First-principles data

We ran r²SCAN+D3(BJ) on Sc4InAl3N8 [R3m] and found that its m$_{e}$* is 0.43 m_e.

We ran SOGGA on DyYV2O8 [I-4m2, tetragonal] and found that its max. atomic spin moment m$_{s}$ is 4.853 Bohr magnetons and its energy of mixing ΔE$_{mix}$ (reference states: YVO$_{4}$ and DyVO$_{4}$, both in space group I41/amd) is -0.914 meV/atom.

When Rb$_{2}$AuBr [R3m, #160] is calculated with PET-OMat-S (machine-learned potential), the B$_{0}$ is 10 GPa.

We ran PET-MAD-S 1.6 (machine-learned potential) on GaAl2B2P5 [R3m] and found that its softest optical mode frequency at q = 0 (negative if unstable) is 76.18 cm⁻¹, its direction-averaged lattice contribution to the thermal conductivity at 300 K is 35.81 W/(m K), its κ$_{ph}$(300 K) perpendicular to the c axis is 42.90 W/(m K) and its direction-averaged lattice contribution to the thermal conductivity at 300 K with every element isotopically pure is 36.84 W/(m K).

We ran DFT (r2SCAN) on Hf2ZrTi3N6 [C2/m] and found that its crystallographic density D$_{x}$ is 8.767 g cm⁻³, its avg. NN distance r$_{NN}$ is 2.170 Å, its unit cell dimension a is 5.411 Å, its lattice parameter b is 9.373 Å, its unit-cell parameter c is 5.361 Å and its lattice angle β of the conventional cell is 109.7 deg.

When SrCaLa4C2Sn2 [I4/mmm] is calculated with hybrid DFT (HSE06), the density of states within about 0.4 eV of the Fermi energy is 0.179 states/eV per atom, the G$_{Hill}$ is 46.56 GPa, the VRH Young's modulus is 110.5 GPa, the maximum zone-centre vibrational frequency of the computational cell is 432.2 cm⁻¹, the Poisson's ratio (Hill) is 0.187 and the v$_{L}$ (polycrystal) is 4.659 km s⁻¹.

We ran RPA@r²SCAN on WGeSi [P4/mmm, #123] and found that its formation energy from the elements is -0.09 eV atom⁻¹.

When KAcSnPbSe4 [I-4m2] is calculated with DFT (PBEsol), the m$_{e}$* is 0.11 m_e.

We ran DFT (r2SCAN) on CsCd$_{2}$GaSe$_{4}$ [I$\bar{4}$2m, #121] and found that its crystallographic density D$_{x}$ is 5.200 g cm⁻³, its avg. NN distance r$_{NN}$ is 2.608 Å, its unit cell dimension a is 7.102 Å, its unit-cell parameter c is 9.413 Å and its mean Cd-site bond distance (CN = 2) is 2.743 Å.

We ran CHGNet 0.3.0 (machine-learned potential) on Zn2Cd4SeTe5 [P3m1] (+3% biaxial strain in the (0001) plane, other dimensions held) and found that its strain energy is 11.98 meV/atom and its average in-plane normal stress (+ tensile, − compressive) is 1.877 GPa.

We ran PBEsol+SOC on NaAlS$_{2}$ [I$\bar{4}$2d, #122] and found that its m$_{e}$* is 0.28 m_e.

We ran HSE06+D3(BJ) on phosphorus trifluoride [Ama2, #40] (at 1.5 GPa) and found that its calculated E$_{g}$^dir is 7.411 eV.

We ran AM05 on MoAu$_{5}$ [Cmmm, #65] (remark: not the ground state) and found that its net magnetization is 0.30 μB per atom.

When TiNbCr$_{4}$ [F$\bar{4}$3m, #216] is calculated with DFT (PBEsol) (remark: without LO-TO splitting), the ω$_{max}$(Γ) is 426 cm⁻¹.

When Ca$_{2}$LaAlN [P4/mmm, #123] (at the lattice parameters of Ca$_{2}$LaInN) is calculated with HISS, the density of states within about 0.2 eV of the Fermi energy is 0.527 states/eV per atom.

We ran DFT (r2SCAN) on Ge$_{6}$SiC [P3m1, #156] (ε$_{biax}$ = +1.5% in the (0001) plane) and found that its softest optical mode frequency at q = 0 (negative if unstable) is 56.54 cm⁻¹.